DFT (PBE) run on zincblende ZnS in F-43m finished: lattice constant a = 5.445 Å, density = 4.010 g/cm³, mean distance to the nearest neighbour = 2.358 Å, shortest distance from S to its first shell of neighbours = 2.358 Å, longest distance from S to its first shell of neighbours = 2.358 Å [lab value: a = 5.41 Å (cubic (c-ZnS)), density 4.088 g/cm³ (cubic, single crystal, 298 K)]
PBE0@PBE run on MoSeTe in P-3m1, +2.4% (0001) biaxial strain, out-of-plane dimension fixed finished: calculated band gap = 1.53 eV
DFT-LDA run on BaSe3 in P-421m, uniaxial strain ∥ [100]: +1.5% finished: energy relative to the unstrained cell = 0.588 meV/atom, uniaxial stress, positive in tension = 0.573 GPa
DFT (PBEsol) run on In2Al2As3Sb in R3m finished: calculated band gap = 0.00 eV